Calculated properties

Task: estimate the HISS+SOC result for the trigonal Ta$_{2}$ZrSiC$_{4}$(11$\bar{2}$0) surface (space group P3m1, no. 156) (6.7-Å-thick slab).
Answer: calculated band gap 0.9 eV

Q: What does HSE give for the trigonal Cu$_{2}$YLaO$_{4}$(11$\bar{2}$0) surface (space group P$\bar{3}$m1, no. 164) (7.3-Å-thick slab)?
A: The calculated band gap is 3.5 eV.

Q: What does optB88-vdW give for tetragonal In$_{2}$Al$_{3}$As$_{4}$Bi (space group I$\bar{4}$m2, no. 119) (remark: doubtful: the gap is so narrow that the bands may be crossed or inverted)?
A: The calculated band gap is 0.1 eV.

Q: What does MS-PBEl give for a (010)-oriented film of In$_{5}$Rh$_{2}$Ba (thickness: approx. 8 Å, indexing: ordered cell, substitution: Ga for outermost In)?
A: The calculated band gap is 0.0 eV.